First-principles data

formula, symmetry, case, method, remark, result
monoclinic zirconium dioxide, "P2_1/c, No. 14", "Mn-for-Zr substitution, μ_tot(q = -1) = 4 μB, μ_tot(q = -2) = 5 μB", HSE06, such values missed their lab check, "relaxation energy (charge -1, from the geometry of charge -2) 1.43 eV; Huang Rhys factor (charge -1, from the geometry of charge -2) 31; effective phonon energy (charge -1, along the -1/-2 configuration coordinate) 42 meV; relaxation energy (charge -2, from the geometry of charge -1) 1.62 eV; Huang Rhys factor (charge -2, from the geometry of charge -1) 42; effective phonon energy (charge -2, along the -1/-2 configuration coordinate) 34 meV"
silicon-I, -, "substitutional In adjacent to Ni in an interstitial position, charge 0, spin 1/2, about Cs symmetry, nucleus: Si with 4 Si at 2.34 to 2.36 Å, 4.51 Å from the atom with the most spin, mean of 2 alike", DD-PBE0 on HSE06 geometries, -, net spin on the atom (in its Voronoi cell) 0.023 electrons
β-silicon nitride, -, "Hf-for-Si substitution adjacent to Si on the N site, charge -2, spin 1/2, on the N site with 3 Si at a mean 1.74 Å, about C1 symmetry, nucleus: Si with 3 N at 1.78 to 1.83 Å and 1 Si at 2.39 Å, 2.39 Å from the atom with the most spin", r2SCAN on HSE06 geometries, -, net spin on the atom (in its Voronoi cell) 0.168 electrons
monoclinic hafnia, "P2_1/c, No. 14", "C-for-O substitution adjacent to a Ta-for-Hf substitution, lowest-energy configuration for each charge state", r2SCAN, not checked against measurements, "relaxation volume (charge -2, Fermi level at the valence band top) 7.3 Å³; relaxation volume (charge -2, Fermi level at the conduction band bottom) 5.5 Å³"
(CH3)2NNH2 adsorbed on the Ru(0001) surface at an ethylbenzene precoverage of 1.3 nm⁻², -, "1.59 nm² cell, PhEt: ethylbenzene", RPBE//rev-vdW-DF2, the same calculation in rev-vdW-DF2 missed its lab check on clean surfaces; the clean surface's cell may differ in width, change in adsorption energy from the clean surface (positive if weaker) 0.44 eV
sinoite (disilicon dinitride oxide), -, "Mn-for-Si substitution, charge 0, spin 3/2, about C1 symmetry, nucleus: Si with 1 O at 1.62 Å and 3 N at 1.71 to 1.73 Å, 3.03 Å from the atom with the most spin", PBEsol on HSE06 geometries, -, net spin on the atom (in its Voronoi cell) 0.013 electrons
amorphous indium-gallium oxide (1:1 In:Ga), -, "In atom (bonded to 6 O; 3.88 Å from the defect) at an O vacancy (charge 0; the missing O was bonded to 3 In and 1 Ga; nearest metals In at 1.6 Å, In at 2.0 Å, Ga at 2.4 Å, In at 2.4 Å and In at 3.7 Å)", r2SCAN, "such values missed their lab check, which had only other elements; a learned potential made the glass", quadrupole coupling C_Q of ¹¹⁵In -78 MHz; field-gradient asymmetry η 0.54
gas-phase dissociative ionization e⁻ + LaH(iPr)2 → La(iPr)2 + H⁺ + 2 e⁻, -, -, B2GP-PLYP-D3(BJ)//ωB97X-D3(BJ), not checked against measurements, thermochemical threshold energy at 0 K 16.46 eV
4H-SiC, P63mc, "Al on Si's site next to Si on C's site, 4H polytype, charge 0, spin 1/2, on the quasi-cubic site of C and the quasi-cubic site of Si, about C3v symmetry, nucleus: Si with 3 Si at 2.16 to 2.17 Å and 1 Al at 2.36 Å, part of the defect and with the most spin", PBEsol on HSE06 geometries, -, net spin on the atom (in its Voronoi cell) 0.350 electrons
"OH/H-terminated GaN(10-10) (OH on every top Ga, H on every top N) with 4.1 OH nm⁻² exchanged for Br", -, "removal of one surface atom as GaBr3(g), surface unit cell of 0.99 nm²", r2SCAN+rVV10, not checked against measurements; an upper bound, "removal energy (at the easiest site found, with any ligands taken from the surface) 6.55 eV"
zircon-type hafnium silicate, -, "B-for-Si substitution adjacent to an O-site vacancy, charge 0, Cs symmetry, local vibrational mode: the highest of 2", r2SCAN, "its lab check passed, but had no case like this", isotope shift of the harmonic wavenumber (¹⁰B in place of ¹¹B at the defect's B) 42.1 cm-1; isotope shift of the harmonic wavenumber (¹⁸O in place of ¹⁶O at an O 1.39 Å from the defect's B) -8.6 cm-1
aqueous complex formation ([Hg(C2H8N2)(H2O)3]^2+ + C2H8N2 = [Hg(C2H8N2)2]^2+ + 3 H2O), -, "ligand, in any protonation state: ethylenediamine", LC-ωPBE-D3(BJ)/SMD//B3LYP-D4 with no outer waters, the same calculation in ωB97M-V/SMD missed its lab check; the method's mean absolute error on like measurements is 10.4 log units, log10 of the binding constant at 25 °C 19.9
Al(CH3O)Cl on Al-terminated D0₂₃-ZrAl3(110), -, -, rev-vdW-DF2, -, Al-Cl bond length within the adsorbate 2.15 Å
α-quartz silica, -, "N-for-O substitution adjacent to Na in an interstitial position, charge -1, spin 1/2, about C1 symmetry, nucleus: Si with 4 O at 1.66 to 1.76 Å, with the most spin", HSE06, this charge is never the stable one; the isotropic part lacks core polarization, isotropic ²⁹Si hyperfine coupling a -824 MHz; axial ²⁹Si hyperfine coupling b (A∥ = a + 2b) -37.5 MHz
"silver (111) surface, bare before adsorption, with 4.6 × 10¹⁴ H atoms/cm² adsorbed", -, "reaction 1/2 H2(g) → H(surface), surface unit cell of 0.86 nm²", RPBE//r2SCAN+rVV10, r2SCAN+rVV10 missed its lab check, mean reaction energy (from zero up to this coverage) 0.33 eV; mean reaction energy (from 3.5 per nm² up to this coverage) 0.32 eV
fluorinated (-111) surface of monoclinic ZrO2 with 18.0 F atoms per nm², -, "reaction Zr* + 4 F* + NH3(g) → Zr vacancy + ZrF3(NH2)(g) + HF(g) at a top Zr atom (originally bonded to 6 F; already out on the surface, 6.4 Å from its lattice site), 1.33 nm² cell of a rebuilt version of the surface", RPBE//r2SCAN+rVV10, "r2SCAN+rVV10 missed its lab check on which materials etch; the surface has many rebuilt forms, and lower ones may exist; the surface is metastable, as it has a lower form", overall reaction energy per atom removed 2.16 eV